First-principles data

When BaSn2V2O8 in R-3m is calculated with r2SCAN meta-GGA, the formation enthalpy is -2.39 eV per atom.
When SnOsS in Pmn21 is calculated with r2SCAN meta-GGA (remark: without LO-TO splitting), the highest optical phonon frequency at Γ is 418 cm-1.
When rhombohedral BiZnO3 in R3 is calculated with HSE06 hybrid DFT, the net magnetic moment μ is 0.00 Bohr magnetons per atom.
When Bi2SnSe4 in R3m is calculated with r2SCAN meta-GGA, the crystal density is 6.60 g/cm³, the signed distance to the hull of all other phases (positive above) is 29 meV/atom and the energy of cohesion is 2.97 eV per atom.
We ran r2SCAN meta-GGA on rhombohedral HfSnN2 in R3m and found that its net magnetic moment μ is 0.00 Bohr magnetons per atom.
When orthorhombic BeBrCl in Cmc2_1 is calculated with r2SCAN+rVV10, the net magnetic moment μ is 0.00 Bohr magnetons per atom.
When tetragonal Zn2SeIBr in P4_2mc is calculated with HSE06+D3, the formation enthalpy is -0.83 eV per atom.
We ran HSE06 hybrid DFT on Li4MoO5 in I4 and found that its theoretical lowest direct bandgap is 4.36 eV.
We ran an optimally tuned hybrid (PBE-based) on defect chalcopyrite zinc selenogallate in I-4 and found that its tuned fraction of short-range exact exchange is 31.6 % and its ⟨r²⟩ − ⟨r⟩² of the Wannier function used for tuning is 2.35 Å².
We ran r2SCAN meta-GGA on rhombohedral Ba3Si2O4Te3 in R3m and found that its theoretical Kane parameter Ep for the transition across the lowest direct bandgap is 0.00 eV.
When tetragonal Ni5ZnSe in P4/mmm is calculated with r2SCAN meta-GGA, the crystal density is 8.65 g/cm³, the energy of cohesion is 4.01 eV per atom and the electronic DOS g(EF) is 0.303 per eV per atom.
When RbCaF3 in I4/mcm is calculated with HSE06 hybrid DFT, the low-frequency dielectric constant is 10.2.
We ran r2SCAN+rVV10 on rhombohedral Ag2IrI6 in R-3 and found that its volume per atom is 31.8 Å3/atom.
We ran r2SCAN meta-GGA on LaPdIn2 in Cmcm and found that its crystal density is 8.26 g/cm³, its signed distance to the hull of all other phases (positive above) is 4 meV/atom, its energy of cohesion is 3.98 eV per atom and its electronic DOS g(EF) is 0.77 per eV per atom.
We ran DFT (PBEsol) on hexagonal PbNbSe2 in P6_3/mmc and found that its square-wire resistivity ρ (w = 8 nm, T = 300 K) is 40.4 micro-ohm cm.
When monoclinic Zr2Se2S in C2/m is calculated with r2SCAN meta-GGA, the solar-weighted absorptance of a planar surface is 55 %, the localised surface plasmon Q factor (−ε1/ε2) for 633 nm light is 0.00, the reflectance R at λ = 633 nm is 30 % and the visible light transmittance of a 10 nm thick film is 65 %.